crystal & symmetry & case & measured & method & remark & result \\
\hline
InAlTe3 & Cm & - & - & hybrid DFT (HSE06) & - & calculated direct gap E$_{g}$^dir 1.47 eV \\
Mg$_{4}$TeSe$_{2}$S & No. 121 & - & - & AFQMC on cohesion (with the RPA's size correction) & - & AFQMC cohesive energy 3.545 eV/atom; ratio of the correlation contribution to the total cohesive energy 29 % \\
Cu5V2O10 & P21/c & - & - & r²SCAN+U & - & bulk modulus 53 GPa \\
FeS$_{2}$Cl$_{5}$ & No. 1 & - & - & hybrid DFT (HSE06) & - & calculated direct gap E$_{g}$^dir 3.06 eV \\
rock-salt SrO & Fm-3m & - & density = 5.1 g/cm³ (rock-salt), cohesive energy = 5.2 eV per atom (atomization enthalpy at 298 K, from measured heats, thermochemical cycle) & r²SCAN+rVV10 & - & ρ 5.07 g/cm^3; E$_{hull}$ (compound itself excluded from the hull) -847 meV atom⁻¹; E$_{coh}$ 5.44 eV/atom \\
CsLi2Sb & Pmmn & temperature: 300, carriers: electrons, doping: 19 & - & DFT (r2SCAN) & - & AMSET n-type PF_best/PF_worst at room temperature and the optimal doping for the best axis 1.7; ZT at optimal n-type doping (T = 300 K, assumed κ$_{L}$) 0.12; deformation potential Ξ of the conduction band 2.3 eV; electronic dielectric constant supplied to AMSET 5.7 \\
Li$_{3}$PaO$_{4}$ & No. 139 & - & - & hybrid DFT (HSE06) & - & calculated band gap 5.0 eV \\
Mg4Te3Se & Pmn21 & (010) surface & - & DFT (r2SCAN) & - & specific surface energy 0.4 J m⁻² \\
Li$_{5}$Mn$_{6}$O$_{12}$ & No. 1 & - & - & hybrid DFT (HSE06) & - & HSE06 Young's modulus 150 GPa; shear modulus (HSE06) 60 GPa; bulk modulus K at the HSE06 level 101 GPa; ratio of Young's modulus to density 35.5 GPa cm³/g \\
Dy$_{6}$CoTe$_{2}$ & No. 38 & - & - & DFT (r2SCAN) & 4f moments left out & total magnetic moment per atom 0.0 μ_B/atom \\
Ag$_{2}$HgSnSe$_{2}$S$_{2}$ & No. 5 & - & - & r²SCAN+rVV10 & - & calculated band gap 0.2 eV \\
ScZr2N & Cmmm & - & - & DFT (r2SCAN) & - & bulk modulus 109 GPa \\